Computed values

the third TS in the aqueous hydrolytic cleavage of the Si-N bond of SiF₃-NHCH₃ (a cluster model of SiCN) with H₃PO₄ as helper (3 further explicit waters, etchant at 1 mol/L, associative path; at this point: Si-O forms) was studied in ωB97M-V/SMD//B3LYP-D4, where its Si-N Wiberg bond order (bond to the leaving group) equals 0.48, its intrinsic atomic orbital charge on the central Si equals 1.99 e, its intrinsic atomic orbital charge on the leaving N equals -0.63 e and its Si-O Wiberg bond order (forming bond) equals 0.07.
Within PBEsol on HSE06 geometries, an aluminum–beryllium defect pair (Al_Ga–Be_Ga) in β-Ga₂O₃ [C2/m, No. 12] (charge 0, spin 1/2, on the Ga site with 4 O at a mean 1.84 Å and the Ga site with 6 O at a mean 2.00 Å, about C1 symmetry, nucleus: Ga with 6 O at 1.92 to 2.08 Å, 2.08 Å from the atom with the most spin, the lower in isotropic coupling's size of 2 such) (remark: the isotropic part lacks core polarization) is found to have an isotropic ⁶⁹Ga hyperfine coupling a of -55.7 MHz and an axial ⁶⁹Ga hyperfine coupling b (A∥ = a + 2b) of -0.90 MHz.
An O atom (bonded to C, and to Zr of the surface; O-C 1.17 Å, O-surface Zr 2.43 Å; one of 2 alike) of intact adsorbed W(CO)6 on bare monoclinic-phase ZrO₂ (-111) substrate (0.75 nm⁻² coverage) was studied in r2SCAN+rVV10, where its height above the adsorbate-free surface's top heavy atom equals 1.3 Å.
TiRuP [P-62m, No. 189] (single-crystalline, (10-11) top surface, in-plane current with I ⟂ [-12-10], specularity parameter p = 0 at all surfaces) was studied in RPBE + a Boltzmann size-effect model (remark: not checked against measurements; its bulk resistivity comes from a calculation that missed its lab check; the phonons aren't converged; the lattice has imaginary phonons at 295 K in one or more functionals; the mean free path is too short for Boltzmann transport to be reliable), where its square-wire resistivity at 295 K (5 nm wide) equals 658 μΩ cm, its square-wire resistivity at 295 K (10 nm wide) equals 634 μΩ cm and its square-wire resistivity at 295 K (20 nm wide) equals 622 μΩ cm.
Within HSE06 ΔSCF on r2SCAN+rVV10 geometries, a Hf atom (bonded to 4 Cl, and to Si of the surface) of intact adsorbed HfCl4 on bare Si(111), with adatoms and rest atoms (2×2) (coverage 0.65 per nm²) (remark: its lab check passed, but had no case like this; the real surface's full reconstruction is left out; partly dissociated, with a bond stretched by over 18%; its calibration, in a metal, may not carry over; at best metastable, as a reacted form is lower; less sure, as electrons probably drifted into a level that the hole pulls down; less sure for a transition metal in a compound) is found to have a core-level Hf 4f7/2 binding energy (from the vacuum level of the adsorbate-free surface, calibrated to one measured line) of 21.71 eV.
Within PBEsol on HSE06 geometries, a chromium dopant on a hafnium site in HfZrO₄ [Pc, No. 7] (polar orthorhombic phase, Hf and Zr in alternate (001) planes, charge 0, spin 1, about C1 symmetry, nucleus: O with 1 Cr at 1.96 Å, 1 Hf at 2.03 Å and 1 Zr at 2.15 Å, 1.96 Å from the atom with the most spin) is found to have an isotropic ¹⁷O hyperfine coupling a of 1.57 MHz, an axial ¹⁷O hyperfine coupling b (A∥ = a + 2b) of 2.43 MHz, a quadrupole coupling eQVzz/h of ¹⁷O of -3.03 MHz and a net spin on the atom (in its Voronoi cell) of 0.025 electrons.
Within rev-vdW-DF2, CH₃CHC* dissociating to CH₂CHC* + H* on Al/Cu-terminated θ-CuAl₂(101) (remark: not checked against measurements) is found to have a reaction energy (each species adsorbed separately) of 0.27 eV.
Within G0W0@ωB97X-D3(BJ)//ωB97X-D3(BJ), gaseous FeF2(CO)3 (name: tricarbonyldifluoroiron) (remark: not checked against measurements) is found to have a binding energy of occupied level 1 (counted from the highest, with levels of like energy grouped) of 8.5 eV, a binding energy of occupied level 2 (counted from the highest, with levels of like energy grouped) of 10.0 eV, a binding energy of occupied level 3 (counted from the highest, with levels of like energy grouped) of 11.4 eV, a binding energy of occupied level 4 (counted from the highest, with levels of like energy grouped) of 11.4 eV, a binding energy of occupied level 5 (counted from the highest, with levels of like energy grouped) of 11.9 eV and a binding energy of occupied level 6 (counted from the highest, with levels of like energy grouped) of 12.2 eV.